Calculated properties

Within DFT (PBEsol), Ga3BP4 (R3m) (-2% uniaxial strain along [0001]) is found to have a minimum optical phonon frequency ω_min at the Γ point (imaginary modes negative) of 65.42 1/cm.
Li3TaS4 (P-43m) was studied in hybrid DFT (HSE06), where its calculated minimum direct energy gap equals 4.245 eV.
MAX-phase Ta₂GaC (+2.4% biaxial strain in the (0001) plane) was studied in hybrid DFT (HSE06), where its density of states within about 0.2 eV of the Fermi energy equals 0.326 states/eV per atom, its E_strained − E_unstrained equals 14.12 meV atom⁻¹ and its mean biaxial stress (tension positive) equals 6.360 GPa.
When unstrained SrGa2O4 (phase not stated) is measured, the optical gap is 4.7 eV (optical absorption). SrGa₂O₄ (P2₁, monoclinic) (on the lattice of SrAl2O4) was studied in DFT (LDA), where its calculated band gap equals 3.13 eV.
Within GW (G0W0 from r2SCAN), BeZnGe₂Sb₃P (P1, triclinic) is found to have a calculated band gap of 0.74 eV.
SrCaAu2 (Fm-3m) was studied in DFT (r2SCAN), where its room-temperature resistivity equals 13.3 micro-ohm cm.
Within DFT (PBEsol), CsKNa₂Te₂ (P3̄m1, trigonal) is found to have an atomic volume of 36.4 Å³ per atom.
Within WC, Zn₅S₃Se₂ (R3̄m, rhombohedral) is found to have an atomic volume of 16.7 Å³ per atom.
CdHg₃H₄Br₄ (P1, triclinic) was studied in DFT (PBEsol) (remark: doubtful), where its hole conductivity effective mass (directional harmonic mean) equals 4.480 mₑ.
KRbAl₂S₄ (Pm, monoclinic) was studied in HISS+SOC, where its calculated band gap equals 4.73 eV.
Within DFT (PBEsol), YbIn₂Sb₂ (P3̄m1, trigonal) (remark: doubtful: the cell is unstable against strain in DFT) is found to have a C11 of 52.88 GPa, a C12 of 26.01 GPa, a C13 of 32.19 GPa, a C33 of 48.27 GPa and a C44 of -55.70 GPa.
Within DFT (r2SCAN), CsK₄H₅ (C2/m, monoclinic) (remark: without LO-TO splitting) is found to have a top zone-centre optical mode of 770 1/cm.
Within hybrid DFT (HSE06), FrAgCu2Se2 (C2/m) is found to have a calculated band gap of 2.70 eV.
Within DFT (PBEsol), CaGa₂S₂Te₂ (C2, monoclinic) is found to have a hole conductivity effective mass (directional harmonic mean) of 0.415 mₑ, a VRH shear modulus G of 13.95 GPa, a VRH Young's modulus of 36.32 GPa, a VRH Poisson's ratio of 0.302 and a polycrystalline longitudinal sound velocity of 3.415 km/s.
Within LAK, RbNa₂Sc₃Se₆ (Cm, monoclinic) is found to have a calculated minimum direct energy gap of 2.507 eV.
YScGe₂O₇ (C2, monoclinic) (-1.6% biaxial strain in the (001) plane) was studied in DFT (r2SCAN), where its atomic volume equals 12.9 Å³ per atom.
MgCdHgZnTe4 (Pm) was studied in DFT (PBEsol), where its polycrystalline longitudinal sound velocity equals 3.252 km/s, its polycrystalline transverse sound velocity equals 1.605 km/s and its elastic Debye temperature θ_D equals 168.3 K.
Within rev-vdW-DF2, Sc₃AlO (P6₃/mmc, hexagonal) is found to have a density of states within about 0.2 eV of the Fermi energy of 1.062 states/eV per atom.
In2TiF6 (C2/m) (+4.5% shear strain between [001] and [010]) was studied in TPSSh, where its calculated band gap equals 1.97 eV.
Within hybrid DFT (HSE06), GaAlPSb (P4̄m2, tetragonal) (at 1.5 GPa) is found to have a calculated band gap of 1.06 eV.
EuTi₂Ir₂ (I4/mmm, tetragonal) (on the lattice of CaTi2Ir2) was studied in DFT (PBEsol) (remark: without LO-TO splitting), where its top zone-centre optical mode equals 300 1/cm.
YCo₂BSi (I4mm, tetragonal) (on the lattice of ScCo2BSi) was studied in DFT (r2SCAN), where its room-temperature resistivity equals 8.7 micro-ohm cm.
Ca2PdZnP2 (P-6m2) was studied in HSEsol+SOC, where its calculated band gap equals 0.00 eV.
SrIn₂SnO₆ (R3̄, rhombohedral) was studied in DFT (PBEsol), where its VRH shear modulus G equals 48.46 GPa, its VRH Young's modulus equals 123.9 GPa, its C11 equals 226.3 GPa, its C12 equals 85.07 GPa, its C13 equals 39.80 GPa and its C33 equals 117.0 GPa.
ZrTi3N4 (Pmmm) was studied in DFT (PBEsol), where its density of states within about 0.2 eV of the Fermi energy equals 0.386 states/eV per atom.
Within HSE06+D3, CaAgSeI (R3̄m, rhombohedral) (on the lattice of CaAgTeI) (remark: without LO-TO splitting) is found to have a top zone-centre optical mode of 217 1/cm.
V₃B₄ (Immm, orthorhombic) was studied in DFT (PBEsol), where its density of states within about 0.2 eV of the Fermi energy equals 0.403 states/eV per atom.
Au₂HgGeTe₄ (I4̄2m, tetragonal) (+1% uniaxial strain along [100]) was studied in DFT (PBEsol), where its atomic volume equals 31.0 Å³ per atom.
Within r2SCAN+rVV10, Sr₃Ag₂Mg₂P₄ (P3̄m1, trigonal) (-2% biaxial strain in the (10-10) plane) is found to have a calculated band gap of 0.33 eV.
Within DFT (r2SCAN), HfNi₂Cu₃ (Cmmm, orthorhombic) is found to have a lattice constant a of 4.713 Å, a cell length b of 8.166 Å, a unit-cell parameter c of 4.032 Å, a crystallographic density D_x of 10.41 g/cm3, a mean nearest-neighbour distance of 2.443 Å and a mean Hf–neighbor distance (6 nearest neighbors) of 2.722 Å.
Within SCAN0, NaAgTe (F4̄3m, cubic) is found to have a calculated minimum direct energy gap of 2.215 eV.
Sc2InGaO6 (P-3m1) (at 6 GPa) was studied in DFT (PBEsol), where its calculated minimum direct energy gap equals 2.367 eV.